Simulation summary

bare Ru(0001), reaction C4H9S* + H2 → BuSH + H* at a full inhibitor layer of butanethiol (bound by BuSH → C4H9S* + ½ H2; 5.7 per nm²), 1.57 nm² cell, gas at 10 Pa / transition-state theory on r2SCAN+rVV10 (remark: this method missed its lab check on layers' densities and losses; a higher saddle may lie on the way; a lower path may exist; the saddle may be that of another motion) / log10 of the reverse rate constant in s⁻¹ at 250 °C 11.6 / log10 of the reaction probability at 250 °C -11.4
bare Mo(110), reaction C4H7O* → C3H7* + CO* at a full inhibitor layer of butanoic acid (bound by nPrCOOH → C4H7O* + O* + ½ H2; 3.9 per nm²), 1.54 nm² cell / transition-state theory on optB88-vdW//r2SCAN+rVV10 (remark: r2SCAN+rVV10 missed its lab check on layers' densities and losses; the products may lie far above their lowest places) / log10 of the reverse rate constant in s⁻¹ at 250 °C 13.0